Simulation summary

Compound; Case; Theory; Remark; log10(k∞,max/s⁻¹) at 200 °C; log10(k∞,max/s⁻¹) at 300 °C; log10(k∞,max/s⁻¹) at 400 °C
gas-phase reaction Ge(allyl)Cl3 → GeCl3 + allyl; -; a collision-limit estimate on CCSD(T)//PBE0-D3(BJ); "not checked against measurements; the program warned about an electronic state"; -11.5; -6.2; -2.4
gas-phase reaction Ta(CF3)F4 → TaF4 + CF3; -; a collision-limit estimate on r2SCAN-D4//PBE0-D3(BJ); not checked against measurements; -8.5; -3.7; -0.4
gas-phase reaction AlF3(NMe3) → AlF3 + NMe3; -; a collision-limit estimate on r2SCAN-D4//PBE0-D3(BJ); not checked against measurements; -2.8; 0.9; 3.4
gas-phase reaction IrCp(CO)(PMe3) → IrCp(CO) + PMe3; -; a collision-limit estimate on ωB97M-V//PBE0-D3(BJ); "not checked against measurements; a ground state's spin is unsure"; -13.3; -7.6; -3.6
gas-phase reaction [Sr(NEtMe)2]2 → 2 Sr(NEtMe)2; -; a collision-limit estimate on PBE0-D3(BJ); not checked against measurements; -6.5; -1.9; 1.2
gas-phase reaction [Sn(OEt)4]2 → 2 Sn(OEt)4; -; a collision-limit estimate on ωB97M(2)//PBE0-D3(BJ); not checked against measurements; 4.5; 7.4; 9.3
gas-phase reaction TeEtCl → TeCl + Et; -; a collision-limit estimate on PBE0-D3(BJ); "not checked against measurements; spin-orbit coupling is treated only roughly"; -4.8; -0.7; 2.1
gas-phase reaction AlCl3(PH3) → AlCl3 + PH3; -; a collision-limit estimate on PBE0-D3(BJ); not checked against measurements; 7.7; 9.4; 10.5
gas-phase reaction GaMe2(OtBu) → GaMe2 + OtBu; -; a collision-limit estimate on PBE0-D3(BJ); not checked against measurements; -22.9; -15.5; -10.3
gas-phase reaction SMe2 → SMe + Me; -; a collision-limit estimate on ωB97M-V//PBE0-D3(BJ); not checked against measurements; -15.6; -9.7; -5.5
gas-phase reaction CoCl2(py) → CoCl2 + pyridine; py: pyridine; a collision-limit estimate on PBE0-D3(BJ); not checked against measurements; 3.7; 6.1; 7.8
gas-phase reaction Ge(NEt2)4 → Ge(NEt2)3 + NEt2; -; a collision-limit estimate on ωB97M(2)//PBE0-D3(BJ); not checked against measurements; -12.8; -6.8; -2.6
gas-phase reaction Ti(NEt2)(OMe)3 → Ti(OMe)3 + NEt2; -; a collision-limit estimate on ωB97M(2)//PBE0-D3(BJ); not checked against measurements; -11.2; -5.5; -1.5
gas-phase reaction NbO(OtBu)3 → NbO(OtBu)2 + OtBu; -; a collision-limit estimate on PBE0-D3(BJ); not checked against measurements; -28.6; -19.9; -13.8
gas-phase reaction AlMe2 → AlMe + Me; -; a collision-limit estimate on ωB97M-V//PBE0-D3(BJ); not checked against measurements; -2.8; 0.6; 3.0
gas-phase reaction Ta(NtBu)H3 → Ta(NtBu)H2 + H; -; a collision-limit estimate on ωB97M-V//PBE0-D3(BJ); not checked against measurements; -19.9; -13.4; -8.8
gas-phase reaction HfMeCl3 → HfCl3 + Me; -; a collision-limit estimate on r2SCAN-D4//PBE0-D3(BJ); not checked against measurements; -16.1; -10.2; -6.1
the gas-phase reaction PbF3 → PbF2 + F; -; a collision-limit estimate on r2SCAN-D4//PBE0-D3(BJ); not checked against measurements; -2.4; 0.8; 3.1
gas-phase reaction TaCpCl4 → TaCpCl3 + Cl; -; a collision-limit estimate on r2SCAN-D4//PBE0-D3(BJ); not checked against measurements; -18.0; -11.7; -7.2
gas-phase reaction GaH2(OMe) → GaH2 + OMe; -; a collision-limit estimate on ωB97M-V//PBE0-D3(BJ); not checked against measurements; -24.5; -17.1; -11.9
gas-phase reaction InH2Cl → InHCl + H; -; a collision-limit estimate on ωB97M(2)//PBE0-D3(BJ); not checked against measurements; -15.3; -9.7; -5.7
gas-phase reaction W(NtBu)2(NEtMe)2 → W(NtBu)2(NEtMe) + NEtMe; -; a collision-limit estimate on PBE0-D3(BJ); not checked against measurements; -17.1; -10.4; -5.8
the gas-phase reaction GaMe3(PMe3) → GaMe3 + PMe3; -; a collision-limit estimate on r2SCAN-D4//PBE0-D3(BJ); not checked against measurements; 9.4; 10.9; 11.9
gas-phase reaction [ZnCl(NEt2)]2 → 2 ZnCl(NEt2); -; a collision-limit estimate on PBE0-D3(BJ); not checked against measurements; 1.5; 4.7; 6.9